Computed values

GaN, N-on-Ga antisite defect (NGa), charge +3, spin 1/2, about Cs symmetry, nucleus: Ga with 4 N at 1.93 to 1.95 Å, 1.95 Å from the atom with the most spin | PBEsol on HSE06 geometries (remark: the isotropic part lacks core polarization) | gallium-69 contact hyperfine constant -84.6 MHz | dipolar hyperfine coupling T(⁶⁹Ga) (A∥ = A_iso + 2T) 3.53 MHz